Simulation summary

α-cristobalite SiO2(101) slab with single (Q3) silanols at a coverage of 4.9 nm⁻², C atom (in C4H12NSi; bonded to 3 H and C; one of 3 alike) of the adsorbed product of the step O-H* + SiH2(NHtBu)2 → O-SiH2(NHtBu)* + tBuNH2, coverage 0.61 per nm² | PBEsol ΔSCF on r²SCAN+rVV10 geometries (remark: its lab check passed, but had no case like this; the product may have lower forms) | core-level C 1s binding energy (from the vacuum level of the adsorbate-free surface, calibrated to one measured line): 290.30 eV